{"formula": "amorphous InGaZnO4 of low density (5.53 g/cm³)", "case": "O atom (bonded to 1 In and 2 Ga; 3.46 Å from the defect) at an O vacancy holding one H (charge +1; as H on metal; the missing O was bonded to 2 In and 1 Zn; nearest metals In at 2.1 Å, In at 2.1 Å, Zn at 2.7 Å, Zn at 3.6 Å and Zn at 3.6 Å)", "xc": "HSE06 on r2SCAN geometries", "remark": "such values missed their lab check; a learned potential made the glass", "nuclear quadrupole coupling constant C_Q of ¹⁷O [MHz]": 5.85}